At the r2SCAN+rVV10 shifted to the HSE06 gap level, C12H14CaN2O8 (space group #12) shows a refractive index for 589 nm light polarised at an angle of 7° to the a-axis of 1.55, a principal refractive index at 589 nm (axis nearly normal to the ab plane) of 1.78 and a n (E ∥ b, λ = 589 nm) of 1.85.
At the r2SCAN+U level, Li4CoSiO6 (space group C2) shows a formation energy of -2.22 eV atom⁻¹.
At the r²SCAN level, Zn6PdSc2 (space group #12) shows an ε_2 at 3 eV excluding the intraband (Drude) term of 13 and an ε_2 at 5 eV excluding the intraband (Drude) term of 7.8.
According to r2SCAN+U, VNbSr2O6 (space group #87) has a second-order elastic constant C16 of -1.9 GPa.